First-principles data

Formula & Case & Functional & Remark & Result \\
\hline
gaseous Co(allyl) & name: (allyl)cobalt & binary-encounter-Bethe (BEB) theory on G0W0 levels//ωB97X-D3(BJ) & not checked against measurements & ⟨σ_ion v⟩ for Maxwellian electrons at kT_e = 2 eV 1.1e-15 m³/s; ⟨σ_ion v⟩ for Maxwellian electrons at kT_e = 3 eV 5.6e-15 m³/s; ⟨σ_ion v⟩ for Maxwellian electrons at kT_e = 5 eV 2.6e-14 m³/s; ⟨σ_ion v⟩ for Maxwellian electrons at kT_e = 10 eV 1.1e-13 m³/s \\
gaseous SnO & name: tin monoxide & binary-encounter-Bethe (BEB) theory on Hartree-Fock orbitals with an ωB97M-V threshold & not checked against measurements; its ionization threshold is unsure & ⟨σ_ion v⟩ for Maxwellian electrons at kT_e = 2 eV 2.8e-16 m³/s; ⟨σ_ion v⟩ for Maxwellian electrons at kT_e = 3 eV 2e-15 m³/s \\
gaseous MoI5 & name: molybdenum pentaiodide & binary-encounter-Bethe (BEB) theory on G0W0 levels//ωB97X-D3(BJ) & not checked against measurements & ⟨σ_ion v⟩ for Maxwellian electrons at kT_e = 2 eV 2.5e-15 m³/s; ⟨σ_ion v⟩ for Maxwellian electrons at kT_e = 3 eV 1.6e-14 m³/s; ⟨σ_ion v⟩ for Maxwellian electrons at kT_e = 5 eV 8.2e-14 m³/s; ⟨σ_ion v⟩ for Maxwellian electrons at kT_e = 10 eV 3.3e-13 m³/s \\
gaseous ZrCl(OMe) & name: chloro(methoxo)zirconium & binary-encounter-Bethe (BEB) theory on G0W0 levels//ωB97X-D3(BJ) & not checked against measurements; a ground state's spin is unsure & ⟨σ_ion v⟩ for Maxwellian electrons at kT_e = 2 eV 1.3e-15 m³/s; ⟨σ_ion v⟩ for Maxwellian electrons at kT_e = 3 eV 6.4e-15 m³/s; ⟨σ_ion v⟩ for Maxwellian electrons at kT_e = 5 eV 2.9e-14 m³/s; ⟨σ_ion v⟩ for Maxwellian electrons at kT_e = 10 eV 1.2e-13 m³/s \\
gaseous CF3CH2CH3 & name: 1,1,1-trifluoropropane & binary-encounter-Bethe (BEB) theory on G0W0 levels//ωB97X-D3(BJ) & not checked against measurements & ⟨σ_ion v⟩ for Maxwellian electrons at kT_e = 2 eV 4.3e-17 m³/s; ⟨σ_ion v⟩ for Maxwellian electrons at kT_e = 3 eV 6.3e-16 m³/s; ⟨σ_ion v⟩ for Maxwellian electrons at kT_e = 5 eV 6.6e-15 m³/s; ⟨σ_ion v⟩ for Maxwellian electrons at kT_e = 10 eV 4.8e-14 m³/s \\
gaseous GaCl(PH3) & name: chloro(phosphine)gallium & binary-encounter-Bethe (BEB) theory on G0W0 levels//ωB97X-D3(BJ) & not checked against measurements & ⟨σ_ion v⟩ for Maxwellian electrons at kT_e = 2 eV 5.1e-16 m³/s; ⟨σ_ion v⟩ for Maxwellian electrons at kT_e = 3 eV 3.8e-15 m³/s; ⟨σ_ion v⟩ for Maxwellian electrons at kT_e = 5 eV 2.2e-14 m³/s; ⟨σ_ion v⟩ for Maxwellian electrons at kT_e = 10 eV 1e-13 m³/s \\
gaseous Fe(C6H6) & name: (benzene)iron & binary-encounter-Bethe (BEB) theory on G0W0 levels//ωB97X-D3(BJ) & not checked against measurements; spin-contaminated & ⟨σ_ion v⟩ for Maxwellian electrons at kT_e = 2 eV 2e-15 m³/s; ⟨σ_ion v⟩ for Maxwellian electrons at kT_e = 3 eV 9.2e-15 m³/s; ⟨σ_ion v⟩ for Maxwellian electrons at kT_e = 5 eV 4e-14 m³/s; ⟨σ_ion v⟩ for Maxwellian electrons at kT_e = 10 eV 1.6e-13 m³/s \\
gaseous InF3(py) & name: trifluoro(pyridine)indium & binary-encounter-Bethe (BEB) theory on G0W0 levels//ωB97X-D3(BJ) & not checked against measurements & ⟨σ_ion v⟩ for Maxwellian electrons at kT_e = 2 eV 1.8e-16 m³/s; ⟨σ_ion v⟩ for Maxwellian electrons at kT_e = 3 eV 2e-15 m³/s; ⟨σ_ion v⟩ for Maxwellian electrons at kT_e = 5 eV 1.7e-14 m³/s; ⟨σ_ion v⟩ for Maxwellian electrons at kT_e = 10 eV 1.1e-13 m³/s \\
gaseous RhS & name: rhodium monosulfide & binary-encounter-Bethe (BEB) theory on Hartree-Fock orbitals with an ωB97M-V threshold & not checked against measurements & ⟨σ_ion v⟩ for Maxwellian electrons at kT_e = 2 eV 7.1e-16 m³/s; ⟨σ_ion v⟩ for Maxwellian electrons at kT_e = 3 eV 4.4e-15 m³/s; ⟨σ_ion v⟩ for Maxwellian electrons at kT_e = 5 eV 2.2e-14 m³/s; ⟨σ_ion v⟩ for Maxwellian electrons at kT_e = 10 eV 9.1e-14 m³/s \\
gaseous RhH(PF3)3 & name: hydridotris(trifluorophosphine)rhodium & binary-encounter-Bethe (BEB) theory on G0W0 levels//ωB97X-D3(BJ) & not checked against measurements & ⟨σ_ion v⟩ for Maxwellian electrons at kT_e = 2 eV 4.7e-16 m³/s; ⟨σ_ion v⟩ for Maxwellian electrons at kT_e = 3 eV 3.5e-15 m³/s; ⟨σ_ion v⟩ for Maxwellian electrons at kT_e = 5 eV 2.3e-14 m³/s; ⟨σ_ion v⟩ for Maxwellian electrons at kT_e = 10 eV 1.3e-13 m³/s \\
gaseous B(NH2)3 & name: triaminoborane & binary-encounter-Bethe (BEB) theory on G0W0 levels//ωB97X-D3(BJ) & not checked against measurements & ⟨σ_ion v⟩ for Maxwellian electrons at kT_e = 2 eV 3.5e-16 m³/s; ⟨σ_ion v⟩ for Maxwellian electrons at kT_e = 3 eV 2.5e-15 m³/s; ⟨σ_ion v⟩ for Maxwellian electrons at kT_e = 5 eV 1.5e-14 m³/s; ⟨σ_ion v⟩ for Maxwellian electrons at kT_e = 10 eV 7.3e-14 m³/s \\
gaseous InF3(OMe2) & name: (dimethyl ether)trifluoroindium & binary-encounter-Bethe (BEB) theory on G0W0 levels//ωB97X-D3(BJ) & not checked against measurements & ⟨σ_ion v⟩ for Maxwellian electrons at kT_e = 2 eV 8.1e-17 m³/s; ⟨σ_ion v⟩ for Maxwellian electrons at kT_e = 3 eV 1.1e-15 m³/s; ⟨σ_ion v⟩ for Maxwellian electrons at kT_e = 5 eV 1e-14 m³/s; ⟨σ_ion v⟩ for Maxwellian electrons at kT_e = 10 eV 7.2e-14 m³/s \\
gaseous mmp & name: 1-methoxy-2-methyl-2-propoxyl radical & binary-encounter-Bethe (BEB) theory on G0W0 levels//ωB97X-D3(BJ) & not checked against measurements & ⟨σ_ion v⟩ for Maxwellian electrons at kT_e = 2 eV 2.5e-16 m³/s; ⟨σ_ion v⟩ for Maxwellian electrons at kT_e = 3 eV 2.4e-15 m³/s; ⟨σ_ion v⟩ for Maxwellian electrons at kT_e = 5 eV 1.8e-14 m³/s; ⟨σ_ion v⟩ for Maxwellian electrons at kT_e = 10 eV 1.1e-13 m³/s \\
gaseous ReF3 & name: rhenium trifluoride & binary-encounter-Bethe (BEB) theory on G0W0 levels//ωB97X-D3(BJ) & not checked against measurements & ⟨σ_ion v⟩ for Maxwellian electrons at kT_e = 2 eV 3.1e-16 m³/s; ⟨σ_ion v⟩ for Maxwellian electrons at kT_e = 3 eV 2e-15 m³/s; ⟨σ_ion v⟩ for Maxwellian electrons at kT_e = 5 eV 1.1e-14 m³/s; ⟨σ_ion v⟩ for Maxwellian electrons at kT_e = 10 eV 5.6e-14 m³/s \\
gaseous ZnEt(OSiMe3) & name: ethyl(trimethylsiloxo)zinc & binary-encounter-Bethe (BEB) theory on G0W0 levels//ωB97X-D3(BJ) & not checked against measurements & ⟨σ_ion v⟩ for Maxwellian electrons at kT_e = 2 eV 4.6e-16 m³/s; ⟨σ_ion v⟩ for Maxwellian electrons at kT_e = 3 eV 4.1e-15 m³/s; ⟨σ_ion v⟩ for Maxwellian electrons at kT_e = 5 eV 2.9e-14 m³/s; ⟨σ_ion v⟩ for Maxwellian electrons at kT_e = 10 eV 1.6e-13 m³/s \\
gaseous Al(CF3) & name: (trifluoromethyl)aluminium & binary-encounter-Bethe (BEB) theory on G0W0 levels//ωB97X-D3(BJ) & not checked against measurements & ⟨σ_ion v⟩ for Maxwellian electrons at kT_e = 2 eV 2.4e-16 m³/s; ⟨σ_ion v⟩ for Maxwellian electrons at kT_e = 3 eV 1.7e-15 m³/s; ⟨σ_ion v⟩ for Maxwellian electrons at kT_e = 5 eV 1e-14 m³/s; ⟨σ_ion v⟩ for Maxwellian electrons at kT_e = 10 eV 5.1e-14 m³/s \\